First-principles data

C (space group Fd-3m), Pt on C's site, net spin 3 μB at charge -1 and 2 μB at charge -2 | HISS | mass-weighted structural difference ΔQ = (Σ mi ΔR_i²)^½ between charge states -1 and -2: 1.49 amu^½ Å | maximum displacement of any atom between the q = -1 and q = -2 geometries: 0.10 Å
anatase titanium dioxide, Y-on-Ti substitution, total magnetic moment 1 μB for q = 0 and 0 μB for q = -1 | HSE06 hybrid DFT (remark: the same atoms are lower as another defect) | mass-weighted structural difference ΔQ = (Σ mi ΔR_i²)^½ between charge states 0 and -1: 3.00 amu^½ Å | maximum displacement of any atom between the q = 0 and q = -1 geometries: 0.25 Å
4H-silicon carbide, Si vacancy paired with a Sc-on-Si substitution, Si(k) and Si(k) sites, total magnetization 1 μ_B (q = 0) and 2 μ_B (q = -1) | DD-r2SCAN (remark: the same atoms are lower as another defect; the spin is unsure; may be a broken-symmetry spin state) | mass-weighted structural difference ΔQ = (Σ mi ΔR_i²)^½ between charge states 0 and -1: 1.03 amu^½ Å | maximum displacement of any atom between the q = 0 and q = -1 geometries: 0.19 Å
rutile tin dioxide, Ni-on-Sn substitution, total magnetic moment 3 μB for q = -1 and 2 μB for q = -2 | HISS (remark: the spin is unsure) | mass-weighted structural difference ΔQ = (Σ mi ΔR_i²)^½ between charge states -1 and -2: 1.11 amu^½ Å | maximum displacement of any atom between the q = -1 and q = -2 geometries: 0.09 Å
IGZO (space group P2/m, No. 10), Zn vacancy paired with a W-on-In substitution, ordered-cation cell, In site, coordination number 6 (O), d_avg = 2.19 Å, M = 1 μB (q = +2), M = 0 μB (q = +1) | HISS | mass-weighted structural difference ΔQ = (Σ mi ΔR_i²)^½ between charge states +2 and +1: 4.52 amu^½ Å | maximum displacement of any atom between the q = +2 and q = +1 geometries: 0.33 Å
silicon, substitutional C atom paired with a substitutional C atom, total magnetic moment 0 μB for q = 0 and 1 μB for q = -1 | DD-r2SCAN (remark: the spin is unsure; may be a broken-symmetry spin state; the pair isn't bound at some charges) | mass-weighted structural difference ΔQ = (Σ mi ΔR_i²)^½ between charge states 0 and -1: 0.79 amu^½ Å | maximum displacement of any atom between the q = 0 and q = -1 geometries: 0.09 Å
gallium arsenide, Au-on-Ga substitution, total magnetic moment 2 μB for q = 0 and 1 μB for q = -1 | DD-r2SCAN (remark: the spin is unsure) | mass-weighted structural difference ΔQ = (Σ mi ΔR_i²)^½ between charge states 0 and -1: 2.49 amu^½ Å | maximum displacement of any atom between the q = 0 and q = -1 geometries: 0.09 Å
beta-silicon nitride, Ti-on-Si substitution paired with a C-on-Si substitution, spin state with total moment 0 μB for defect charge 0 and 1 μB for defect charge -1, metastable form of the defect at charge -1 | DD-r2SCAN | mass-weighted structural difference ΔQ = (Σ mi ΔR_i²)^½ between charge states 0 and -1: 1.11 amu^½ Å | maximum displacement of any atom between the q = 0 and q = -1 geometries: 0.10 Å
gallium phosphide, Re-on-Ga substitution, total magnetic moment 0 μB for q = 0 and 1 μB for q = -1 | HISS | mass-weighted structural difference ΔQ = (Σ mi ΔR_i²)^½ between charge states 0 and -1: 2.07 amu^½ Å | maximum displacement of any atom between the q = 0 and q = -1 geometries: 0.12 Å
α-alumina, Pt interstitial, spin state with total moment 1 μB for defect charge -1 and 0 μB for defect charge -2, metastable form of the defect at charge -2 | DD-r2SCAN (remark: one charge is never the lowest (negative U)) | mass-weighted structural difference ΔQ = (Σ mi ΔR_i²)^½ between charge states -1 and -2: 4.50 amu^½ Å | maximum displacement of any atom between the q = -1 and q = -2 geometries: 0.57 Å
P-vacancy defect near the interface of a pseudomorphically strained In₀.₅Ga₀.₅As epilayer on InP(001), d = 2.3 Å from interface 1 into InP, NN: 4 In | HSE06 hybrid DFT (remark: one site in one model; one charge is only metastable; this method missed its lab check; includes rebonding) | mass-weighted atomic displacement on charge capture or emission, ΔQ (+3/+1): 18.2 amu^½ Å
aluminum nitride, N vacancy paired with a Hf-on-Al substitution, total magnetic moment 1 μB for q = +1 and 2 μB for q = 0 | DD-r2SCAN | mass-weighted structural difference ΔQ = (Σ mi ΔR_i²)^½ between charge states +1 and 0: 1.51 amu^½ Å | maximum displacement of any atom between the q = +1 and q = 0 geometries: 0.09 Å
gallium nitride, N vacancy paired with a Zn-on-Ga substitution, total magnetic moment 0 μB for q = +2 and 1 μB for q = +1 | DD-r2SCAN (remark: one charge is never the lowest (negative U)) | mass-weighted structural difference ΔQ = (Σ mi ΔR_i²)^½ between charge states +2 and +1: 3.93 amu^½ Å | maximum displacement of any atom between the q = +2 and q = +1 geometries: 0.25 Å
o-hafnium oxide (space group Pca2₁, No. 29), La-on-Hf substitution, total magnetic moment 1 μB for q = 0 and 0 μB for q = -1 | DD-r2SCAN (remark: the same atoms are lower as another defect) | mass-weighted structural difference ΔQ = (Σ mi ΔR_i²)^½ between charge states 0 and -1: 3.24 amu^½ Å | maximum displacement of any atom between the q = 0 and q = -1 geometries: 0.24 Å
ceria (CeO₂), Sc-on-Ce substitution, total magnetic moment 3 μB for q = +2 and 2 μB for q = +1 | HISS (remark: the same atoms are lower as another defect) | mass-weighted structural difference ΔQ = (Σ mi ΔR_i²)^½ between charge states +2 and +1: 3.77 amu^½ Å | maximum displacement of any atom between the q = +2 and q = +1 geometries: 0.26 Å
rutile germanium dioxide, Fe-on-Ge substitution, spin state with total moment 4 μB for defect charge 0 and 5 μB for defect charge -1, metastable form of the defect at charge 0 | DD-r2SCAN | mass-weighted structural difference ΔQ = (Σ mi ΔR_i²)^½ between charge states 0 and -1: 1.23 amu^½ Å | maximum displacement of any atom between the q = 0 and q = -1 geometries: 0.10 Å